orthorhombic NbW4 (space group Fmmm) by MACE-MPA-0 (machine-learned potential) -> incompressibility 329 GPa